Calculated properties

Al1 In1 P2 (space group P-4m2), Sn_In, substituted fraction x = 1/8; r²SCAN+rVV10; calculated widest band gap in the vicinity of the Fermi level 1.589 eV; calculated energy gap between occupied and unoccupied states 0.000 eV; vs lab value: Al0.5In0.5P (alloy, F-43m): smallest direct gap 2.61 eV (film, 6e+17 carriers per cm³, p-type cladding layer in laser structure, photoreflectance)
(010)-oriented Ge1 Sr2 surface (space group Pnma), 7.7 Å thick; revPBE+D3; electron work function 1.7 eV